First-principles data

Mo(CO)3 adsorbed on tetragonal MoSi2(110) with mixed Mo/Si termination | rev-vdW-DF2 | Mo-O bond length of the adsorbed species: 2.38 angstrom | length of the longest C-O bond within the adsorbed species: 1.22 angstrom